{"formula": "Ta2AuAl", "sg": "#123", "xc": "r2SCAN+rVV10", "remark": "doubtful: it includes the strain energy of another functional's geometry", "ΔEf [eV per atom]": -0.20}
{"formula": "Ca2PbBr6", "case": "2D sheet", "xc": "HSE06 hybrid DFT", "electron affinity χ [eV]": 3.21}
{"formula": "Fe5Pt6Ni", "sg": "#65", "case": "neutral Fe-on-Pt antisite defect (next to 6 Fe, 2 Ni and 4 Pt), 36-atom supercell, elemental reference states", "xc": "optB88-vdW", "remark": "doubtful: it includes the strain energy of another functional's geometry", "E_f [eV]": 0.50}
{"formula": "Ti2NiAu", "sg": "#99", "case": "(110) surface plane, 6.7-Å-thick slab", "xc": "r2SCAN meta-GGA", "γ_surf [J/m²]": 1.69}
{"formula": "Hf2TaS5Te", "sg": "#156", "case": "P substitutional on S (site 4 of 5), 1 of 20 replaced", "xc": "r2SCAN+D3(BJ)", "lattice parameter a [angstrom]": 3.582, "unit cell dimension c [angstrom]": 18.06, "avg. dopant–NN distance (3 neighbors) [angstrom]": 2.538, "change in average atomic volume [%]": -0.693}
{"formula": "ordered YTa0.5Nb0.5O4", "sg": "#5", "xc": "r2SCAN meta-GGA", "conduction-band effective mass [mₑ]": 3.26}
{"formula": "Zr5Ge3O", "sg": "#162", "case": "Hf substitutional on Zr (8-fold site), 1 of 30 replaced", "xc": "DFT-LDA", "electronic density of states near the Fermi level (within about 0.4 eV) [states/eV per atom]": 0.447}
{"formula": "PdNi2S4", "sg": "#141", "case": "neutral S monovacancy, 28-atom supercell, elemental reference states", "xc": "HSE06 hybrid DFT", "remark": "doubtful: it includes the strain energy of another functional's geometry", "E_f [eV]": 0.74}
{"formula": "MgPb2SSe2", "sg": "#44", "case": "(010) surface plane, 11.8-Å-thick slab", "xc": "PET-OMat-S (machine-learned potential)", "γ_surf [J/m²]": 0.09}
{"formula": "1T-HfTe2", "sg": "P-3m1", "case": "Ag substituting for Hf, 1 in 9", "xc": "r2SCAN+D3(BJ)", "substitutional energy [eV]": 3.81}
{"formula": "BaGaSnH", "sg": "#156", "case": "(11-20) surface plane, 4.5-Å-thick slab", "xc": "HISS+SOC", "ionisation energy [eV]": 3.97}
{"formula": "BeCd4SSe4", "sg": "#160", "case": "(11-20) surface plane, 4.1-Å-thick slab", "xc": "DFT (PBEsol)", "ionisation energy [eV]": 5.95}
{"formula": "FePO4", "sg": "#20", "case": "Mn substitutional on Fe, 1 of 4 replaced", "xc": "DFT-LDA", "remark": "not the ground state", "net spin magnetic moment per cell [μ_B]": 19, "largest atomic spin magnetic moment [μ_B]": 4.076}
{"formula": "ZrMoGe", "sg": "#62", "case": "(001) surface plane, 8.3-Å-thick slab", "xc": "r2SCAN+SOC", "WF [eV]": 4.17}
{"formula": "CoPdNi2", "sg": "#123", "case": "(110) surface plane, 3.6-Å-thick slab", "xc": "r2SCAN meta-GGA", "remark": "doubtful", "spin polarization P close to the Fermi level [%]": -70.95}
{"formula": "Zr6AlAs2", "sg": "P-62m", "case": "(10-10) surface, 19.0 Å film", "xc": "HSE06 hybrid DFT", "WF [eV]": 3.32}
{"formula": "Hf2TiRh2NiAl3", "sg": "Amm2", "case": "neutral Rh vacancy, 27-atom cell", "xc": "r2SCAN+SOC", "electronic density of states near the Fermi level (within about 0.4 eV) [states/eV per atom]": 0.533}
{"formula": "Sc5Sn3", "sg": "#193", "case": "Ge substitutional on Sn, 16.7% Ge doping", "xc": "BEEF-vdW", "electronic density of states near the Fermi level (within about 0.4 eV) [states/eV per atom]": 0.772}
{"formula": "Zr3Ag", "sg": "Pm-3n", "case": "Cd substituting for Ag, 1 in 8", "xc": "r2SCAN meta-GGA", "substitutional energy [eV]": -0.35}
{"formula": "Na", "sg": "#229", "case": "neutral single vacancy, 32 atoms/cell", "xc": "HSE06 hybrid DFT", "remark": "doubtful", "electronic density of states near the Fermi level (within about 0.4 eV) [states/eV per atom]": 0.499}
{"formula": "AgAs2", "sg": "P21/c", "case": "Au substituting for Ag, 1 in 8", "xc": "sX-LDA", "computed widest band gap in the vicinity of the Fermi level [eV]": 0.637, "computed E_gap (HOMO-LUMO) [eV]": 0.637}
{"formula": "NbPtS4", "sg": "#164", "case": "Br substitutional on S (next to 3 Nb), 1 of 16 replaced", "xc": "optB88-vdW", "remark": "doubtful: it includes the strain energy of another functional's geometry", "substitutional energy [eV]": -0.33}
{"formula": "HfSi3O8", "sg": "#71", "xc": "r2SCAN+rVV10", "remark": "doubtful: it includes the strain energy of another functional's geometry", "ΔEf [eV per atom]": -3.06}
{"formula": "In4N3P", "sg": "#156", "case": "neutral N monovacancy (site 3 of 3), 32 atoms/cell", "xc": "r2SCAN meta-GGA", "mean radial displacement of the defect's first coordination shell (positive outward) [angstrom]": -0.053, "largest atomic shift in the host crystal [angstrom]": 0.197}